| Crystal | Space group | Case | Method | Remark | Result |
|---|---|---|---|---|---|
| Hf₃Zr | P-6m2, No. 187 | - | GGA-PBEsol | - | orientationally averaged ρλ figure of merit 15.69 10⁻¹⁶ Ω m²; ρλ figure of merit for basal-plane transport 15.73 10⁻¹⁶ Ω m²; c-axis resistivity–mean free path product 15.60 10⁻¹⁶ Ω m²; Hill-averaged Poisson ratio 0.300; polycrystalline longitudinal sound velocity 3.854 km/s; shear sound speed (polycrystalline) 2.060 km/s |
| Y₆In₃PN₂ | C2/m, No. 12 | - | GGA-PBEsol | without LO-TO splitting | ω_max(Γ) 386 cm-1 |
| Sc3CoIn2 | P4/mmm | +1.2% biaxial strain in the (110) plane | r²SCAN | - | calculated electronic band gap 0.0 eV |
| InGa₂N₂As | P3m1, No. 156 | +2.4% biaxial strain in the (10-10) plane | HSE | - | volume per atom 17 Å³ per atom |